Simulation summary

1. BaMnS2O8 (space group R-3): DFT (r2SCAN) (remark: doubtful) harmonic mean of the directional hole effective masses 3.758 m0
2. intermetallic TiWIrCu (space group #6): hybrid DFT (HSE06) calculated bandgap 0.00 eV